formula & symmetry & system & method & remark & result \\
\hline
SnSi$_3$ & Pm & Bi atom occupying a Sn lattice site ($\mathrm{Bi_{Sn}}$) (site 3 of 3), sublattice concentration 1/6 & PBEsol & - & substitution energy 0.77 eV \\
CoIn$_2$ & I4/mcm & (101) face, d$_{slab}$ = 8.4 Å & r2SCAN & doubtful: it includes the strain energy of another functional's geometry & surface energy 0.87 J m-2 \\
Ti$_3$W & Cmcm & neutral Ti vacancy ($\mathrm{V_{Ti}}$) (14-fold site), 32-atom supercell & BEEF-vdW & - & DOS within ~0.4 eV of E$_F$ 1.531 states/eV per atom \\
Ir$_5$Co & P$\bar{6}$2m & (10$\bar{1}$0) face, d$_{slab}$ = 8.1 Å & PBEsol & not the ground state & DOS within ~0.2 eV of E$_F$ 1.399 states/eV per atom; spin polarization near the Fermi level -10.54 %; maximum local spin moment 1.350 μB \\
Nb$_5$Al$_3$ & I4/mcm & (101) face, d$_{slab}$ = 6.8 Å & HSE06 & - & theoretical band gap 0.00 eV \\
ScZrIn & P6$_3$/mmc & Zn atom occupying an In lattice site ($\mathrm{Zn_{In}}$), sublattice concentration 1/12 & HSEsol & doubtful: the cells may differ in a second way, such as a distortion that only some of them made, so their differences needn't come from the stated change & DOS within ~0.4 eV of E$_F$ 0.768 states/eV per atom \\
SrPdMnGe$_2$ & I$\bar{4}$m2 & - & rev-vdW-DF2 & doubtful: it includes the strain energy of another functional's geometry & ΔH$_f$ -0.51 eV/atom \\
Cr$_2$NbMoN$_4$ & P3m1 & - & PBEsol & without LO-TO splitting & maximum zone-center phonon frequency (no LO-TO splitting) 638 cm^-1 \\